Calculated properties

compound, space group, system, theory, remark, result
ordered Zr0.5Ti0.5Si, No. 31, (001) plane strained biaxially by -1.2%, DFT (LDA), -, density of states within about 0.2 eV of the Fermi energy 0.300 states/eV per atom
HgSiSe3, No. 8, under an applied pressure of 1.5 GPa, DFT-r2SCAN, -, density of states within about 0.2 eV of the Fermi energy 0.036 states/eV per atom
PtNi3Ge2Si2, Pm, +3% uniaxial strain along [001], DFT-PBEsol, -, density of states within about 0.2 eV of the Fermi energy 0.337 states/eV per atom; E_strain 4.610 meV atom⁻¹; uniaxial tensile stress (negative in compression) 3.822 GPa
ordered W0.6Mo0.4N, No. 8, (100) plane strained biaxially by +0.5%, DFT-PBEsol, -, "density of states within about 0.2 eV of the Fermi energy 0.506 states/eV per atom; E_strain 0.942 meV atom⁻¹; average in-plane normal stress (+ tensile, − compressive) 2.964 GPa"
Ir2Pt2GeSi3, No. 6, -, rSCAN, -, density of states within about 0.2 eV of the Fermi energy 0.139 states/eV per atom
TaSi, No. 65, -, DFT-r2SCAN, -, density of states within about 0.2 eV of the Fermi energy 0.388 states/eV per atom; avg. Fermi velocity vF 8.818 10⁵ m/s
Ti2P4Se, P-6m2, -, DFT-PBE, -, density of states within about 0.2 eV of the Fermi energy 0.579 states/eV per atom
TaMo3S8, -, nanosheet, GFN1-xTB (tight binding), -, density of states within about 0.2 eV of the Fermi energy 0.626 states/eV per atom
CoCuAl5, No. 8, -, DFT-PBEsol, -, density of states within about 0.2 eV of the Fermi energy 0.369 states/eV per atom
Ga2Al, No. 139, -, optB88-vdW, -, density of states within about 0.2 eV of the Fermi energy 0.378 states/eV per atom
zinc selenide (ZnSe), No. 194, -, BLYP, -, density of states within about 0.2 eV of the Fermi energy 0.218 states/eV per atom; avg. Fermi velocity vF 2.955 10⁵ m/s
Ca2TiBiO6, No. 225, using the Sr2TiBiO6 cell parameters, DFT-PBEsol, -, density of states within about 0.2 eV of the Fermi energy 0.197 states/eV per atom
SrPbS3, No. 160, -, DFT-PBEsol, -, density of states within about 0.2 eV of the Fermi energy 0.268 states/eV per atom
barium cuprate (BaCuO2), No. 63, -, DFT-PBEsol, -, density of states within about 0.2 eV of the Fermi energy 0.171 states/eV per atom
Si4CGe3, No. 38, -, rVV10, doubtful, density of states within about 0.2 eV of the Fermi energy 0.123 states/eV per atom
rock-salt indium nitride, -, (001) plane strained biaxially by +0.75%, DFT-PBEsol, doubtful, density of states within about 0.2 eV of the Fermi energy 0.011 states/eV per atom